Simulation summary

Task: estimate the DFT (r2SCAN) result for an O atom (bonded to 2 In and 1 Ga at 1.84 to 2.18 Å) in amorphous InGaZnO4 quenched at 3 K/ps (pristine structure from quench run 7) (remark: such values missed their lab check; a learned potential made the glass).
Answer: oxygen-17 quadrupolar coupling C_Q 4.15 MHz and asymmetry parameter η of the electric field gradient tensor 0.66

Task: estimate the hybrid DFT (HSE06) result for Sc on Hf's site in monoclinic HfO2 (space group P21/c) (charge -1).
Answer: d(Sc–O) for the 2 closest O atoms 2.06 Å, k_stretch(Sc–O) for the 2 nearest O atoms 4.1 eV/Å², separation between scandium and its 3rd closest neighbouring oxygen atom 2.14 Å, Sc–O stretching force constant for the 3rd nearest O atom 2.2 eV/Å², Sc–O distance (4th nearest O atom) 2.17 Å and k_stretch(Sc–O) for the 4th nearest O 1.5 eV/Å²

Q: What does DFT (r2SCAN) give for interstitial O in amorphous In-Zn oxide (In:Zn = 1:1) (at a site where it rests at charge 0 as a peroxide ion, with O bonded to Zn at 1.96 Å, In at 2.13 Å, and O bonded to Zn at 1.92 Å, In at 2.35 Å) (remark: a learned potential made the glass; not checked against measurements, and a related check on crystals missed; the RPA puts such levels lower in energy; one site in one model)?
A: The (0/2-) defect level below the bottom of the conduction band is 0.61 eV.

Q: What does rev-vdW-DF2 give for CC(O)CHCO adsorbed on the Co(0001) surface?
A: The d(C_ads–Co_surf), shortest is 1.81 Å, the d(O_ads–Co_surf), shortest is 1.95 Å, the maximum C-C bond length within the adsorbate is 1.48 Å, the C–O bond distance in the adsorbate is 1.28 Å and the C–H bond distance in the adsorbate is 1.09 Å.

Task: estimate the rev-vdW-DF2 result for the elementary step O2* → 2O* on Rh(111) in the presence of 3.0 CH2CHCH2* per nm² (surface cell area 1.01 nm²) (remark: not checked against measurements).
Answer: reaction energy with each species adsorbed separately -2.57 eV

Task: estimate the r2SCAN+rVV10 result for the reaction O-SiH2(NEt2)* + NH3 → O-SiH2(NH2)* + HNEt2 (co-reactant's ligand exchange; following O-H* + SiH2(NEt2)2 → O-SiH2(NEt2)* + HNEt2; the grafted Si is bonded to one O of the surface) on α-cristobalite SiO2(101) with 4.9 Q3 silanols (single Si-OH) per nm² (1.63 nm² surface cell).
Answer: zero-point energy correction to the adsorption energy before reaction 0.09 eV and zero-point energy correction to the reaction energy from the separated reactants to the separated products 0.07 eV

Q: What does ωB97M-V//ωB97X-D3(BJ) give for gaseous Mg(EtCp)2 (name: bis(ethylcyclopentadienyl)magnesium) (remark: the ion is at best metastable)?
A: The contribution of magnesium 3s atomic orbitals to the molecular orbital holding the excess electron in the relaxed anion is 74 %, the contribution of carbon 2p atomic orbitals to the molecular orbital holding the excess electron in the relaxed anion is 5 %, the weight of the relaxed anion's excess-electron orbital outside the span of the occupied free-atom shells is 18 % and the root-mean-square radius of the excess electron's orbital at the optimized anion geometry is 2.5 Å.

Task: estimate the PBEsol ΔSCF on r2SCAN+rVV10 geometries result for a C atom (in C3H9Si; bonded to 3 H and Si; C-Si 1.87 Å) of the adsorbed product of the step SiMe3(NMe2) → SiMe3* + NMe2* on bare β-Si3N4 (0001) surface (θ = 0.67 nm⁻²) (remark: not checked against measurements; the surface is metastable, as it has a lower form; the product may have lower forms).
Answer: C 1s CLS (reference: C bonded to 3 H and 1 Si in gaseous TMSDMA) 0.05 eV

Q: What does scalar-relativistic LDA give for the Ne + Ge system (two neutral atoms in free space) (lowest electronic state found, head-on collision, vs. center-of-mass energy) (remark: not checked against measurements)?
A: The internuclear separation at closest approach for E = 1000 eV is 0.4287 Å and the internuclear separation at closest approach for E = 3000 eV is 0.2815 Å.

Q: What does CCSD(T)//ωB97X-D3(BJ) give for the gas-phase dissociative electron attachment e⁻ + SiCl2(PMe3) → SiCl(PMe3) + Cl⁻ (remark: not checked against measurements)?
A: The Eth (thermochemical, 0 K) is 0.66 eV.

Q: What does DFT (r2SCAN) give for ordinary Al–O bond in the vicinity of the interface of amorphous Al2O3 on amorphous SiO2 (0.6 Å into the amorphous Al2O3 from interface 1, total charge 0, reaction: Al-O + H2O → Al-OH + H-O) (remark: one path at one site in one model; the bonds that change differ from those named; an end point may not be fully relaxed; not checked against measurements)?
A: The formation energy of the initial state from the neutral site and gas-phase H2O is -1.19 eV.

Task: estimate the r2SCAN+rVV10 result for the short-circuited Mo/o-Hf0.5Zr0.5O2/Mo heterostructure (polar Pca2_1 phase, all layers (111)-oriented) (6 cation planes thick, ordered alloy, bcc Mo strained to fit the film, abrupt single-domain model, polarization counted from cubic fluorite, at the interface that the polarization points away from) (remark: not checked against measurements; the electrode is strained by up to 7.2%).
Answer: areal number density of film Zr to electrode Mo contacts 15.5 per nm², min. contact length (film Zr to electrode Mo) 2.93 Å and average length of interfacial contacts between Zr atoms of the film and Mo atoms of the electrode 3.43 Å